Task: estimate the LDA result for TaTiMoP3 (R3) (remark: doubtful: it includes the strain energy of another functional's geometry).
Answer: energy of formation -1.02 eV per atom